| crystal | symmetry | system | method | remark | result |
|---|---|---|---|---|---|
| Nb₂IrPt₅ | I4/mmm | uniaxially strained by -3% along [100] | HSE06 | without LO-TO splitting | top optical phonon 199 cm-1 |
| RbMg₄Sb₃ | P4/mmm | under an applied pressure of 8 GPa | PBEsol | - | volume 24.9 Å³/atom |
| CaAl₂Se₄ | Cccm | - | HSE06 | - | calculated smallest direct gap 3.987 eV |
| LiHSe | Ama2 | - | r2SCAN | - | energy of formation -0.75 eV/atom |
| Ba₄SbP | P4/mmm | at the lattice parameters of Ba₄AsP | r2SCAN | - | resistivity times mean free path, ρλ (along c) 41.24 10⁻¹⁶ Ω m² |
| CaGaInS4 | P4/nbm | - | AM05 | doubtful: it includes the strain energy of another functional's geometry | energy of formation -0.94 eV/atom |
| Ca5Se4Te | I4/m | -1% biaxial strain in the (001) plane | r2SCAN+D3(BJ)-ATM | - | calculated smallest direct gap 2.790 eV |
| BaMgTe2 | R3m | - | PBEsol | - | hole mass (harmonic mean over directions) 0.262 m_e; shear modulus (Hill average) 19.50 GPa; Young's modulus (Hill average) 50.09 GPa; elastic constant C11 57.59 GPa; elastic constant C12 29.05 GPa |
| SrZn₂GeSi | I4mm | - | r2SCAN+D3(BJ) | - | calculated band gap 0.00 eV |
| NbPt₂Ni | C2/m | - | PBEsol | - | volume 14.4 Å³/atom |
| Sn₄CdSeTe₄ | R3m | - | HSE06 | doubtful: the gap is so narrow that the bands may be inverted | mean electron mass 0.13 m_e |
| Cu2IrAg | Pmmm | on the lattice of Ru2IrAg | r2SCAN | - | phonon-limited resistivity at 300 K 23.8 μΩ cm |